DFT results

According to HSEsol, Zn incorporated on the Pt sublattice in tetragonal diplatinum silicide (1 in 16) has a density of states N(E) averaged over approximately EF ± 0.4 eV of 0.236 states/eV per atom. At the DFT-HSE06 level, Al₄PAsSb₂ (space group Cm, #8) shows a shortest nearest-neighbor distance of 2.387 Å. According to SG4, As incorporated on the Te sublattice (site 1 of 2) in LaYCu₂O₂Te₂ (space group P4mm, #99) (1 in 8) has an energy of substitution of 0.47 eV. According to DFT-PBEsol, the ordered Ga₀.₆Al₀.₄P(010) surface (space group Imm2, #44) (9.6 Å film) has a specific surface energy of 0.86 J m-2. At the HISS level, the (100) surface of CsNaTe (space group P4/nmm) (13.1 Å film) shows a computed bandgap of 2.70 eV. According to DFT-HSE06, RhAu₃Cu₄ (space group C2/m, #12) has a density of states N(E) averaged over approximately EF ± 0.2 eV of 0.240 states/eV per atom. According to DFT-HSE06, the BaLaTe₂(112̄0) surface (space group R3̄m, #166) (7.0 Å film) has a computed bandgap of 0.00 eV. At the DFT-r2SCAN level, a (010) surface slab of Y₂PtGa₂ (about 8 Å thick (on the ordered crystal's own axes), with Al for the outermost Ga) shows an E_vac − EF of 3.84 eV. At the DFT-PBEsol level, Sn incorporated on the In sublattice (site 1 of 4) in In₄Al₃As₆Sb (space group Cm, #8) (1 in 12) (remark: doubtful) shows an energy of substitution of 0.90 eV. At the BEEF-vdW level, Y incorporated on the Sc sublattice (site 2 of 4) in Sc₆CoAg₂ (space group Amm2, #38) (1 in 18) (remark: doubtful: the cells may differ in a second way, such as a distortion that only some of them made, so their differences needn't come from the stated change) shows a density of states N(E) averaged over approximately EF ± 0.4 eV of 1.442 states/eV per atom. According to DFT-HSE06, Ga₄NPAs₂ (space group Amm2, #38) has a computed largest gap near EF of 0.202 eV and a computed E_LUMO − E_HOMO of 0.202 eV. At the HSEsol level, the Pt₂AuAg₈(001) surface (space group C2/m, #12) (18.3 Å film) shows an E_vac − EF of 4.46 eV. At the DFT-HSE06 level, Ni substituting for Cu in Hf2CuAs4 (space group P-4m2) (1 in 4) shows an energy of substitution of -0.41 eV. At the DFT-r2SCAN level, the Fe₈Pt(100) surface (space group I4/mmm, #139) (4.3 Å film) shows a density of states N(E) averaged over approximately EF ± 0.2 eV of 1.004 states/eV per atom, a spin polarisation in the vicinity of the Fermi level of -63.35 % and a largest local magnetic moment (spin contribution) of 3.125 μ_B. At the DFT-HSE06 level, the Sc₅AuAl₄(110) surface (space group P4/mmm, #123) (9.5 Å film) shows an E_vac − EF of 3.60 eV. At the optB86b-vdW level, the (110) surface of Nb2MoZn (space group P4/mmm) (4.6 Å film) shows an E_vac − EF of 4.79 eV.